crystal & symmetry & case & theory & remark & result \\
\hline
non-crystalline InGaZnO4 formed by cooling at 270 kelvin per picosecond & - & Ga atom (bonded to 4 O; 3.78 Å from the defect) at interstitial H (charge -1; as H on metal; nearest metals Ga at 1.7 Å, In at 2.0 Å, In at 2.7 Å, Ga at 3.1 Å and Ga at 3.1 Å) & r2SCAN & such values missed their lab check; a learned potential made the glass; usually not the lowest form at this charge; the sign means little, as η is near 1 & C_Q (e²qQ/h) of ⁷¹Ga 12.8 MHz; EFG asymmetry parameter η 0.95 \\
atomic C adsorbed on Rh(211) & - & - & RPBE//rev-vdW-DF2 & the same calculation in rev-vdW-DF2 missed its lab check & formation energy ΔE_f with respect to gaseous CH4 and H2 1.34 eV \\
Ni2Al3 & P-3m1 & jump of one host Ni atom into a neighboring Ni vacancy, 4.01 Å jump with fractional vector 1, 1, 0 & r2SCAN & not checked against measurements; the jump passes through an intermediate minimum & migration barrier 2.91 eV \\
α-cristobalite SiO2(101) with 4.9 Cl per nm² & - & reaction Cl* + BuSH → SBu* + HCl (BuSH = butanethiol), 1.63 nm² cell, gas at 10 Pa & transition-state theory on optB88-vdW//r²SCAN+rVV10 & r2SCAN+rVV10 missed its lab check on sticking probabilities & Arrhenius activation energy referenced to the adsorbed state at 250 °C 1.42 eV; decadic logarithm of the rate coefficient in s⁻¹ for reaction out of the adsorbed state at 250 °C -2.2; log10 of the reverse rate constant in s⁻¹ at 250 °C 0.6; lg of the reactive collision probability at the surface at 250 °C -14.7 \\
amorphous HfO2 with 6.7 OH per nm² & - & reaction [C5HF6O2]* + Hf(NMe2)4 → NMe2* + [C5HF6O2]Hf(NMe2)3* (Hf(NMe2)4 = tetrakis(dimethylamido)hafnium) at a full inhibitor layer of hexafluoroacetylacetone (enol) (bound by Hhfac + OH* → C5HO2F6* + H2O; 2.5 per nm²), 1.19 nm² cell, gas at 10 Pa & transition-state theory on r²SCAN+rVV10 & not checked against measurements; from a constrained structure, not a true saddle; one patch of a glass that a learned potential made; the final products' energy is unknown; with estimated vibrations & log10 of net reaction events per site per second at 150 °C, disregarding competing reactions -38.5; log10 of net reaction events per site per second at 250 °C, disregarding competing reactions -32.4; log10 of net reaction events per site per second at 350 °C, disregarding competing reactions -28.2 \\
*SiHF2 → *SiF2 + *H over Mo(321) & - & - & harmonic transition-state theory on optB88-vdW//rev-vdW-DF2 & the same calculation in rev-vdW-DF2 missed its lab check on barriers & log10 k_fwd (s⁻¹) at 200 °C 12.0; log10 k_fwd (s⁻¹) at 300 °C 12.3; log10 k_fwd (s⁻¹) at 400 °C 12.5; log₁₀(k_−1/s⁻¹), reverse step, per site with θ = 1 for each reacting adsorbate, T = 300 °C 9.3 \\
reaction Ru(cymene)(chd)* → Ru(chd)* + cymene* on Ru(0001) precovered with 10.1 H per nm² & - & 1.59 nm² cell, chd: 1,3-cyclohexadiene, cymene: p-cymene & optB88-vdW//rev-vdW-DF2 & the same calculation in rev-vdW-DF2 missed its lab check on clean surfaces' barriers; the search may have missed a lower arrangement of the layer; the path may rise further; only an estimate, as no saddle converged & reaction barrier measured from the adsorbed reactant 0.95 eV \\
diamond cubic elemental silicon & - & nearest-neighbor H_i–Fe_i pair, net spin 2 μB at charge +1 and 3 μB at charge 0, in a metastable form at charge 0 & HSE06 & one vibration describes it poorly; from an extrapolated curve; such barriers missed their lab check, and real ones can be far lower & ΔE_b for electron capture, q = +1 (classical, from potential energy curves along the configuration coordinate) 0.00 eV; E_b (Marcus), electron capture, q = +1 0.00 eV \\
cubic LiPdIn2 intermetallic & Fm-3m & - & RPBE & not checked against measurements & ballistic-limit conductance per cross-sectional area, current crossing the (001) plane 0.621 ×10¹⁵ S/m²; ballistic-limit conductance per cross-sectional area, current crossing the (110) plane 0.638 ×10¹⁵ S/m²; ballistic-limit conductance per cross-sectional area, current crossing the (111) plane 0.659 ×10¹⁵ S/m²; mean ballistic G/A, averaged over all planes 0.640 ×10¹⁵ S/m² \\
aqueous cleavage of the In-O bond of In(OH)2(H2O)-OSn(OH)3 (a cluster model of an oxide of In, Ga, Zn or Sn, such as IGZO or ITO) by F⁻ & - & 3 further explicit waters, etchant at 1 mol/L, a path on which the metal first binds the new group & ωB97M-V/SMD//B3LYP-D4 & this method missed its lab check; the change with temperature is unreliable; the metal has fewer neighbors than in many solids, so may react far more easily than its film; the metal may hold too few waters; ωB97M-V's barriers on metals are below measured ones; forms with a further bridge, which can be much lower, were left out & activation free energy at 80 °C (largest rise from the reactants or any earlier minimum) 34.5 kJ/mol; decadic logarithm of the Eyring–Polanyi rate per bond in s⁻¹ at 80 °C with etchant at 1 mol dm⁻³ 7.8 \\
gaseous AlMe2(tBu)⁻ & - & doublet, anion of: (tert-butyl)dimethylaluminium & ωB97X-D3(BJ) & the ion is at best metastable & shortest center-to-ligand Al-C distance 2.016 Å; center-to-ligand d_max(Al–C) 2.042 Å; C–Al–C valence angle 110 degrees \\
an isolated pair of neutral Ga and Pd atoms & - & lowest electronic state found, relative to the separate atoms & scalar-relativistic PBE0 & not checked against measurements & potential energy of interaction with the atoms 0.7 Å apart 643.2 eV; potential energy of interaction with the atoms 0.8 Å apart 390.9 eV; potential energy of interaction with the atoms 0.9 Å apart 245.1 eV; potential energy of interaction with the atoms 1 Å apart 155.5 eV; potential energy of interaction with the atoms 1.1 Å apart 98.26 eV; potential energy of interaction with the atoms 1.2 Å apart 60.55 eV \\
tetragonal vanadium trialuminide (Al3V) & I4/mmm & C_i, D022 structure & r2SCAN & - & defect relaxation volume (256-site supercell) 7.0 Å^3; shortest defect–V distance 1.94 Å \\
bare W(110) & - & HfCl4 adsorbed on a full inhibitor layer of benzaldehyde (bound by benzaldehyde → C7H5O* + ½ H2; 2.0 per nm²), 1.48 nm² cell & transition-state theory on optB88-vdW//r²SCAN+rVV10 & not checked against measurements; the inhibitors move aside, over an unknown barrier; with estimated vibrations & activation energy of non-dissociative desorption at 250 °C (Arrhenius) 1.24 eV; log10 of the rate coefficient for molecular desorption in s⁻¹ at 150 °C 3.5; log10 of the rate coefficient for molecular desorption in s⁻¹ at 250 °C 6.4; log10 of the rate coefficient for molecular desorption in s⁻¹ at 350 °C 8.3 \\
In2O3 (amorphous) & - & In atom (bonded to 4 O and 1 H; to 4 O without the defect; 2.20 Å from the defect) at an O vacancy holding one H (charge +1; as H on metal; the missing O was bonded to 3 In; nearest metals In at 2.2 Å, In at 2.2 Å, In at 2.3 Å, In at 3.8 Å and In at 3.8 Å) & r2SCAN & not checked against measurements; a learned potential made the glass; without the cell's charged background, about 0.2 eV higher per unit of positive charge; with the core hole its sign may differ & In 1s binding energy shift in the initial-state approximation, relative to the In mean in the pristine film 0.42 eV; In 1s BE shift (initial state only, same atom, defective minus pristine) 0.30 eV \\
wurtzite gallium mononitride & P63mc & Ta_i & G0W0@r²SCAN + r²SCAN relaxation energies & a lower state may be missing; spin-orbit coupling matters here, and is left out; less sure for a partly filled d or f shell; an unsure finite-size correction; the host's gap may be too narrow; the guest may have taken a host atom's site; not converged with the cell's size; not checked against measurements & (2+/3+) triple donor level above the valence band 2.37 eV \\
bare C54-TiSi2(001) & - & O atom (in OH; bonded to H, and to Ti of the surface; accepting an H bond from O) of reacted H2O2 (split into OH (on Ti) and OH (on Si and Ti)), coverage 0.64 per nm² & r²SCAN on r²SCAN+rVV10 geometries & the thin slab distorts; the surface is metastable, as it has a lower form; other products may be lower & ground-state q_Bader(O) -1.33 e; q_Bader(O) with the core hole (hole charge included) -0.85 e; adsorbate Bader electron gain in the core-hole state (overstates charge transfer) 0.38 \\
non-crystalline SiOₓ of composition x = 1.5 (Si44O66 cell) & - & reaction Si-Si + H2O → Si-OH + H-Si of one molecule with one Si-Si bond, at one 2.42 Å bond picked for a low transition state and for a low product, with the attacked Si bonded to 2 O and 2 Si, and the leaving Si to 2 O and 2 Si at angles of 102°, 111° and 117° to the bond, at the transition state & r²SCAN+rVV10 & the glass is a bond-switching model & imaginary frequency (rest of the glass fixed) 923 cm^-1; Si···Si separation between the attacked centre and the departing atom 2.97 Å; d(Si–O) between the attacked atom and the O from the molecule 1.87 Å; internuclear distance r from the transferred H to the O of the attacking molecule 1.14 Å; distance between the leaving-group silicon and the transferring hydrogen 1.88 Å \\
bare AlN(10-10) following hydrogen adsorption, 4.3 × 10¹⁴ cm⁻² H added & - & reaction H(g) → H(surface), 0.93 nm² cell & rev-vdW-DF2//r²SCAN+rVV10 & not checked against measurements & cumulative average reaction energy up to this coverage, starting from zero -3.30 eV \\
cubic gallium monoarsenide (GaAs) & F-43m & Zr substituting for Ga at an extrinsic stacking fault (ESF) on (111), charge +1 & PBEsol on rescaled r²SCAN geometries (VASP) & not checked against measurements; uncertain by about 0.005 eV from the potential step across the fault & dopant segregation energy at the site closest to the fault plane, taken from the side of the polar fault with the lower dopant energy, negative values meaning segregation is favored -0.104 eV \\
cubic nickel monoaluminide (NiAl) & Pm-3m & (310) slab, 15.4 Å slab, relaxed in the 1×1 cell, cut between atomic planes 0.90 Å apart, with Ni and Al outermost on both sides, for the Ni atom 1.64 Å below the outermost atom & r2SCAN & r2SCAN probably overstates the clean faces' magnetism & outward displacement from the ideal bulk position 0.10 Å; lateral atomic relaxation from the bulk-truncated position 0.07 Å; Bader effective charge Q -1.91 e; minimum Ni-Al distance 2.434 Å \\
a free-standing (101) film of 8 cation layers cut from polar orthorhombic (Pca21) ZrO2 & - & polar axis c, with 3 H2O taken up on each face and 1 × (H⁺ taken off on the positive face and H⁺ added on the negative face) per 37 Å² cell & one-shot HSE06 on r²SCAN+rVV10 orbitals and geometries & not checked against measurements; sensitive to the arrangement of H & ionization energy shift with respect to the bare film (referenced to the bulk band edge, average of both faces) -1.19 eV \\
dissociation of NbBr5⁻ into NbBr4⁻ and Br in the gas phase & - & - & ωB97M-V//ωB97X-D3(BJ) & not checked against measurements; far from the other functionals & fragmentation energy at 0 K 2.58 eV \\